First-principles data

Q: What does PBE give for ordered ZrGa1.5Al1.5 (space group P-4m2)?
A: The average volume per atom is 17 Å³/atom.